Computed values

Within r2SCAN meta-GGA, an In atom (bonded to 6 O; to 4 O without the defect; 2.61 Å from the defect) at interstitial H (charge +1; as a hydroxyl; nearest metals Ga at 2.5 Å, In at 2.6 Å, Zn at 2.7 Å, In at 2.8 Å and Ga at 2.8 Å) in a-InGaZnO (In:Ga:Zn = 2:3:1) (remark: not checked against measurements; a learned potential made the glass; without the cell's charged background, about 0.2 eV higher per unit of positive charge; with the core hole its sign may differ) is found to have an initial-state In 1s binding-energy shift (relative to its element's mean in the defect-free film) of 0.15 eV and an initial-state In 1s binding-energy shift (relative to the same atom without the defect) of 0.42 eV.
the aqueous conversion of [Mn(C10H12N2O8)(H2O)]²⁻ (pentagonal bipyramidal, sextet, ligand bound by 2 amine N and 4 carboxyl O) to [Mn(C10H12N2O8)]²⁻ (octahedral, sextet, ligand bound by 2 amine N and 4 carboxyl O) (balanced by liquid water; ligand, in any protonation state: ethylenediaminetetraacetate) was studied in ωB97M-V/SMD//B3LYP-D4 with no outer waters (remark: not checked against measurements), where its standard Gibbs energy change at 25 °C equals 0.4 kJ/mol.
Within r2SCAN meta-GGA, the ($\mathrm{Zn_{Ga}}$ + $\mathrm{As_{N}}$) complex in wurtzite GaN (charge +1, atom: Ga with 3 N at 1.91 to 1.94 Å and 1 As at 2.30 Å, 2.3 Å from the defect) (remark: the ground state's spin is unsure) is found to have a Bader charge of Ga (ground state) of 1.42 e and a change in the Bader charge of Ga (from the perfect crystal) of -0.19 e.
An O atom (bonded to 3 In and 1 Zn; 2.78 Å from the defect) at an O vacancy holding one H (charge +1; as H on metal; the missing O was bonded to 3 In; nearest metals In at 2.0 Å, In at 2.3 Å, In at 2.3 Å, Zn at 3.0 Å and In at 3.4 Å) in amorphous ternary oxide containing indium and zinc in a mole ratio of 5 to 1 was studied in r2SCAN meta-GGA (remark: such values missed their lab check; a learned potential made the glass), where its quadrupole coupling C_Q of ¹⁷O equals 3.12 MHz and its field-gradient asymmetry η equals 0.41.
Within optB88-vdW//rev-vdW-DF2, the CH$_3$CH$_2$OH adsorbate on Ir(111) with an existing adlayer of 1.9 C5H4Me per nm² (1.61 nm² cell) (remark: the same calculation in rev-vdW-DF2 missed its lab check on clean surfaces; the clean surface's cell may differ in width; it binds differently on the clean surface) is found to have a change in adsorption energy from the clean surface (positive if weaker) of 0.10 eV.
The etch step (*N)3Si(NH2) + HF(g) + H2O(g) → (*N)2SiF(NH2) + *NH + H2O(g) (HF breaking the Si-N back bond, with H2O as the proton's relay) on β-Si3N4(10-10) with 4.5 NH2 and 4.5 NH per nm² (1.32 nm² cell) was studied in r²SCAN+rVV10, where its zero-point correction to the reaction energy (from the separated reactants to the separated products) equals 0.11 eV.
V_Ga near the Al$_2$O$_3$/In$_{0.5}$Ga$_{0.5}$As(001) interface with As termination (2.4 Å into the In0.5Ga0.5As from interface 2, the lower As-terminated (001) face of In0.5Ga0.5As against Al2O3, at a site bonded to 4 As, Fermi level at the VBM of In0.5Ga0.5As, against α-Ga) was studied in HISS (remark: one site in one model; the defect moves or rebonds away from this site; a hybrid's energy for a metal is a doubtful reference; not checked against measurements), where its formation energy (charge +1) equals 1.39 eV and its formation energy (charge 0) equals 2.70 eV.
the reaction SiH2Cl2* → SiHCl2* + H* on Si-terminated NbSi2(10-12) precovered with 9.1 Cl per nm² (1.53 nm² cell) was studied in harmonic transition-state theory on rev-vdW-DF2 (remark: this method missed its lab check on clean surfaces' barriers; the layer has a lower arrangement that the search missed; the surface itself rearranges; counts from the reactant's rearranged layer; the top may be too high, as its layer is in a higher form than the reactant's; the search may have missed a lower arrangement of the layer; may include a further rebuilding of the surface; the barrier may be far too high, as the top wasn't joined to the reactant; any barrier to entering the layer is left out; no saddle, as the path falls straight to the products), where its log10 of the reaction probability per collision from the gas (300 °C, if the layer doesn't block it) equals -13.8.